* Mg2Sn2AsP3 in C2, holes: HSE06 + spin-orbit coupling maximum S²σ/τ at 300 K 13 ×10¹⁰ W/(m K² s), maximum S²σ/τ at 600 K 41 ×10¹⁰ W/(m K² s), maximum S²σ/τ at 900 K 68 ×10¹⁰ W/(m K² s)
* BaYSe2F in P4/mmm: r2SCAN+rVV10 and r2SCAN mean polar LO phonon energy 23 meV
* La3Si2O8Cl in C2/c, holes: r2SCAN + spin-orbit coupling (remark: The holes are so heavy that they may hop rather than move in bands, which the calculation assumes) thermopower S with 1e+18 carriers/cm³ at 900 K 826 μV K⁻¹, thermopower S with 1e+19 carriers/cm³ at 900 K 627 μV K⁻¹, thermopower S with 1e+20 carriers/cm³ at 900 K 429 μV K⁻¹, thermopower S with 1e+21 carriers/cm³ at 900 K 231 μV K⁻¹
* Fe-langasite Sr3Fe3NbSi2O14: r2SCAN+U rms displacement of Si along c at 298 K 0.079 Å, square root of the mean-square displacement (MSD) of Si along an axis normal to c at 298 K 0.085 Å, rms displacement of O along c at 298 K 0.106 Å, square root of the mean-square displacement (MSD) of O along an axis normal to c at 298 K 0.116 Å